{"formula": "tetragonal HfGeO4", "sg": "I41/a", "xc": "DFT-PBEsol", "calculated Eg^dir [eV]": 4.284}
{"formula": "monoclinic VNbTa3(100) slab", "sg": "C2/m", "case": "13.2 Å thick film", "xc": "DFT-r2SCAN", "surface formation energy [J/m^2]": 2.77}
{"formula": "wurtzite BeO", "case": "Ru on the Be site (RuBe), 25% Ru doping", "xc": "PBEsol+DMFT", "maximum PM-phase persistent d-shell moment [μB]": 0.202, "largest unscreened (instantaneous) d-shell local moment [μB]": 1.597}
{"formula": "tetragonal Sn2InSb3", "sg": "I4/mmm", "case": "S on the Sb site (SSb) (next to 1 In and 5 Sn), 1 of 15 replaced", "xc": "DFT-r2SCAN", "substitutional energy [eV]": -0.66}
{"formula": "tetragonal PdRhCa2N", "sg": "P4/mmm", "case": "O on the N site (ON), 1 of 6 replaced", "xc": "DFT-r2SCAN", "electronic density of states near the Fermi level (within about 0.4 eV) [states/eV per atom]": 0.432}
{"formula": "monoclinic La6P5S", "sg": "C2/m", "case": "Hf on the La site (HfLa) (site 2 of 2), 1 of 18 replaced", "xc": "DFT-PBEsol", "remark": "doubtful", "electronic density of states near the Fermi level (within about 0.4 eV) [states/eV per atom]": 0.249}
{"formula": "tetragonal In8RhSc2", "sg": "P4/mmm", "case": "neutral In vacancy (VIn) (site 3 of 3), cell size N_atoms = 33", "xc": "BLYP", "electronic density of states near the Fermi level (within about 0.4 eV) [states/eV per atom]": 0.426}
{"formula": "monoclinic HgCdSSe", "sg": "Pm", "xc": "DFT-r2SCAN", "cell length a [Å]": 6.954, "lattice parameter b [Å]": 4.267, "c-axis length [Å]": 7.391}
{"formula": "hexagonal ordered AlP0.5As0.5", "sg": "P-6m2", "case": "S on the As site (SAs), 1 of 9 replaced", "xc": "DFT-r2SCAN", "substitutional energy [eV]": -1.51}
{"formula": "ScOI", "case": "Br on the I site (BrI) (2-fold site) in a sheet, 25% Br doping", "xc": "DFT-r2SCAN", "remark": "doubtful", "IP [eV]": 6.14}
{"formula": "2H-CuYO2", "sg": "P63/mmc", "case": "Br on the O site (BrO), 1 of 16 replaced", "xc": "r2SCAN+rVV10", "total spin moment ms of the cell [μB]": 1, "largest local magnetic moment (spin contribution) [μB]": 0.174}
{"formula": "tetragonal ordered Hf0.8Ti0.2C(100) slab", "sg": "I4/m", "case": "14.4 Å thick film", "xc": "rev-vdW-DF2", "remark": "doubtful", "electronic density of states near the Fermi level (within about 0.2 eV) [states/eV per atom]": 0.138}
{"formula": "MnRuIrGe", "sg": "F-43m", "case": "neutral Ru vacancy, 32-atom cell", "xc": "PBEsol+DMFT", "maximum PM-phase persistent d-shell moment [μB]": 3.671, "largest unscreened (instantaneous) d-shell local moment [μB]": 3.812}
{"formula": "Ti3Pt", "sg": "Pm-3n", "case": "Bi substituting for Ti, 1 in 24", "xc": "DFT-PBEsol", "electronic density of states near the Fermi level (within about 0.4 eV) [states/eV per atom]": 1.134}
{"formula": "ZrReS4", "case": "neutral Re vacancy in a sheet, 36-atom cell, from the pure elements", "xc": "SevenNet-l3i5 (machine-learned potential)", "defect formation enthalpy ΔHf [eV]": 3.38}
{"formula": "orthorhombic Ag13Pd3", "sg": "Amm2", "case": "Li on the Pd site (LiPd) (next to 11 Ag and 1 Pd), 1 of 6 replaced", "xc": "PET-OMAD-S (machine-learned potential)", "substitutional energy [eV]": -0.41}
{"formula": "BaSrAg2P2", "sg": "P-3m1", "case": "Ge substituting for P, 1 in 8", "xc": "r2SCAN+rVV10", "substitutional energy [eV]": 1.38}
{"formula": "tetragonal GeSc2Te4", "sg": "I-4", "xc": "optB88-vdW", "remark": "doubtful: it includes the strain energy of another functional's geometry", "heat of formation [eV per atom]": -0.66}
{"formula": "rhombohedral ordered Ba0.5Ca0.5", "sg": "R-3m", "case": "neutral Kr at an interstitial site (Kr_i), Ca-rich limit, 32-atom supercell", "xc": "DFT-HSE06", "remark": "doubtful: it includes the strain energy of another functional's geometry", "defect formation enthalpy ΔHf [eV]": 1.88}
{"formula": "K2NaCuF6", "sg": "Fm-3m", "xc": "DFT-r2SCAN", "remark": "not the ground state", "net magnetization [μ_B/atom]": 0.20}
{"formula": "Ba2RuN2", "sg": "I4/mmm", "case": "neutral N vacancy, 25-atom cell", "xc": "SCAN+rVV10", "total spin moment ms of the cell [μB]": 3, "largest local magnetic moment (spin contribution) [μB]": 1.301}
{"formula": "hexagonal Al3NiY3Ge2(10-10) slab", "sg": "P-62m", "case": "6.0 Å thick film", "xc": "DFT-r2SCAN", "average nearest-neighbor distance [Å]": 2.693, "distance between the top and bottom atomic planes of the slab [Å]": 4.781, "minimum interatomic distance [Å]": 2.614}
{"formula": "antiperovskite InLa3C", "xc": "LAK", "volume per atom [Å^3/atom]": 30.4}
{"formula": "tetragonal Bi2Sc2K2Se", "sg": "I4/mmm", "case": "neutral Se vacancy (VSe), 35-atom cell, μi = μi(pure element)", "xc": "MACE-MPA-0 (machine-learned potential)", "defect formation enthalpy ΔHf [eV]": 3.47}